## Ti5NbMn4 in P4/mmm
r2SCAN results
principal component of the electric field gradient at the niobium site: -2.30 ×10²¹ V/m²
asymmetry parameter of the electric field gradient at Nb: 0.00
magnitude of e²qQ/h at the Nb site: 17.8 MHz
highest pure quadrupole resonance frequency of niobium: 2.96 MHz